Task: estimate the PBE0 result for ZnAl2SnO6 (P-3m1) ((0001) in-plane biaxial strain of +2.4%, no out-of-plane cell relaxation).
Answer: calculated minimum direct band gap 1.124 eV

Task: estimate the LDA result for K2NiF4-type barium orthoplumbate.
Answer: calculated minimum direct band gap 2.052 eV